First-principles data

compound & space group & case & method & remark & result \\
\hline
single Fe adatom on α-cristobalite SiO2(101) with 4.9 F per nm² & - & unreacted with the surface & r2SCAN+rVV10 & this method missed its lab check & adsorption energy relative to the isolated gas-phase atom (positive = exothermic) 0.19 eV \\
Ge(100)-(2×1), with one H on each dimer atom & - & etch step (*Ge)2Ge(OH)2 + H2O(g) + H2O(g) → (*Ge)Ge(OH)3 + *GeH + H2O(g) (H2O breaking the Ge-Ge back bond, with a second H2O as the proton's relay; once the site has reacted with 1 H2O), 1.28 nm² cell & r2SCAN+rVV10 & not checked against measurements & co-adsorption energy of the two reactant molecules (negative if bound) -1.09 eV; reaction energy ΔEr (free reactants → free products) 0.17 eV; final-state energy relative to the separated reactants (products still adsorbed) -0.20 eV; desorption energy of the gas-phase product 0.37 eV \\
zinc-blende CdTe & F-43m & Ru on Cd's site, net spin 3 μB at charge +1 and 4 μB at charge 0, in a metastable form at charge +1 & DFT (r2SCAN) & a lower electronic state was found; from an extrapolated curve; such barriers missed their lab check, and real ones can be far lower & Eb (Marcus), electron capture, q = +1 0.81 eV; classical hole capture barrier at charge 0 from the configuration coordinate diagram 0.00 eV; Marcus hole-capture barrier, q = 0 0.00 eV \\
β-gallia & C2/m & substitutional In impurity at the Ga site adjacent to a substitutional Mg impurity at the Ga site, charge +1, spin 1, on the Ga site with 6 O at a mean 2.00 Å and the Ga site with 6 O at a mean 2.00 Å, about C1 symmetry, nucleus: Ga with 6 O at 1.93 to 2.10 Å, 4.93 Å from the atom with the most spin & r2SCAN on HSE06 geometries & - & ⁶⁹Ga quadrupole coupling constant 17.3 MHz; Voronoi spin population of the atom -0.006 electrons \\
Zn4SeS3 & P-43m & interstitial Cu, an ordered alloy & DFT (r2SCAN) & - & Bader charge on Cu for defect charge state q = +1 0.46 e; Bader charge on Cu for defect charge state q = -1 0.41 e \\
cubic Y2O3 & Ia-3 & Al on Y's site next to Ca on Y's site, charge 0, spin 1/2, on the Y site with 6 O at a mean 2.28 Å and the Y site with 6 O at a mean 2.28 Å, about C1 symmetry, nucleus: O with 2 Y at 2.22 to 2.28 Å and 1 Ca at 2.37 Å, with the most spin & r2SCAN on HSE06 geometries & a lower, rearranged state exists & e²qQ/h for ¹⁷O -13.3 MHz; Voronoi spin population of the atom 0.743 electrons \\
m-HfO2(-111) fluorinated to 18.3 F atoms/nm² & - & recoil ejection of HfF from the surface, outward normal kick, whole HfF moiety with shared ligands, anchored by 3 Hf-O, 3 Hf-F and 1 F-Hf bonds, Hf 2.23 Å below the highest atom, 1.31 nm² cell, 0 K & r2SCAN+rVV10 on r2SCAN geometries & not checked against measurements & energy cost of removing a neutral HfF group with both fragment and surface held rigid 19.74 eV \\
amorphous mixed oxide of indium, gallium and zinc in the atomic proportions 2:3:1 & - & O atom (neighbours Zn at 2.00 Å (which has 4 O), Ga at 2.05 Å (5 O), In at 2.15 Å (6 O), In at 2.32 Å (6 O)), undefected host, quenched structure no. 2, broadening width 1 eV, energies corrected to reproduce the experimental peak in ZnO & r2SCAN with half a core hole & such values missed their lab check; a learned potential made the glass & O K-edge absorption threshold (taken at a cross-section of 0.25 Mb) 532.12 eV; O K-edge absorption centroid position in the 528–548 eV window 538.37 eV; X-ray absorption peak energy Ep (O K edge, 1st of 3 peaks) 534.8 eV; O K-edge absorption peak energy (2nd of 3 peaks) 539.5 eV; O K-edge absorption peak energy (3rd of 3 peaks) 546.7 eV \\